Simulation summary

Na2MgZrSe4 (P2/m), +1% biaxial strain in the (010) plane
functional: DFT (PBEsol)
remark: without LO-TO splitting
highest zone-center phonon: 270 cm⁻¹

Pb4 S1 Se2 Te1 (No. 8), uniaxially strained by -1% along [001]
functional: r2SCAN meta-GGA
remark: without LO-TO splitting
highest zone-center phonon: 171 cm⁻¹

Cu4 In1 Mn1 (No. 216), +3% axial strain along [110] at fixed cross-section
functional: r2SCAN meta-GGA
remark: without LO-TO splitting
highest zone-center phonon: 311 cm⁻¹

K5H4I (Immm)
functional: r2SCAN meta-GGA
remark: without LO-TO splitting
highest zone-center phonon: 706 cm⁻¹

SiGe5 (P63mc)
functional: PET-OMAD-S (machine-learned potential)
remark: without LO-TO splitting
highest zone-center phonon: 382 cm⁻¹

Al1 Ni2 Pd1 (No. 123), under 7.5 GPa
functional: PET-OMat-S (machine-learned potential)
remark: without LO-TO splitting
highest zone-center phonon: 326 cm⁻¹

Ba2In2O5 (Ima2), +2.4% uniaxial strain along [100], other dimensions held
functional: DFT (PBEsol)
remark: without LO-TO splitting
highest zone-center phonon: 619 cm⁻¹

Be1 Hg1 Mg2 Te6 Zn2 (No. 5)
functional: DFT (PBEsol)
remark: without LO-TO splitting
highest zone-center phonon: 438 cm⁻¹

Hf1 Mo4 Sc1 (No. 216), under 10 GPa
functional: DFT (PBEsol)
remark: without LO-TO splitting
highest zone-center phonon: 366 cm⁻¹

Al1 Ga1 O3 (No. 11)
functional: DFT-LDA
remark: without LO-TO splitting
highest zone-center phonon: 831 cm⁻¹

Cs2 Pd3 Se4 (No. 69)
functional: HSE06 hybrid DFT
remark: without LO-TO splitting
highest zone-center phonon: 251 cm⁻¹

Cd1 Pt1 W1 (No. 129)
functional: MACE-MPA-0 (machine-learned potential)
remark: without LO-TO splitting
highest zone-center phonon: 156 cm⁻¹

Br1 Ca1 Cs1 I3 Rb1 (No. 44), keeping the CsRbCaClI3 lattice
functional: r2SCAN meta-GGA
remark: without LO-TO splitting
highest zone-center phonon: 304 cm⁻¹

Ag1 Cu4 Li5 (No. 65)
functional: MACE-MPA-0 (machine-learned potential)
remark: without LO-TO splitting
highest zone-center phonon: 406 cm⁻¹

Li1 Na1 S1 (No. 129)
functional: DFT (PBEsol)
remark: without LO-TO splitting
highest zone-center phonon: 445 cm⁻¹

S1 Se5 W2 Zr1 (No. 156)
functional: rVV10
remark: without LO-TO splitting
highest zone-center phonon: 344 cm⁻¹